We ran ωB97X-D3(BJ) on the reactant complex of the gas-phase protolysis IrCl3 + (CH3)2NNH2 → Ir(CH3N(CH3)NH)Cl2 + HCl (triplet) and found that its r(Ir–Cl) of the scissile bond is 2.26 angstrom, its Ir–Cl Mayer BO (bond cleaved in the reaction) is 0.93, its r(H–N) of the scissile bond is 1.02 angstrom, its H–N Mayer BO (bond cleaved in the reaction) is 0.94, its iridium–nitrogen distance for the bond that the reaction forms is 2.10 angstrom and its Mayer bond order for the iridium–nitrogen bond established in the course of the reaction is 0.61.